| Crystal | Symmetry | System | Functional | Remark | Surface energy [J m⁻²] |
|---|---|---|---|---|---|
| GePtSc | Pnma | (001) surface, 7.4 Å film | HSE03 | doubtful: it includes the strain energy of another functional's geometry | 1.76 |
| AsRhTe | P21/c | (010) surface, 12.3 Å film | PBEsol | - | 1.17 |
| HfN4Ti4 | I4/m | (001) surface, 4.2 Å film | r²SCAN | - | 1.62 |
| BCdLiO3 | P-1 | (001) surface, 5.5 Å film | PBEsol | - | 0.31 |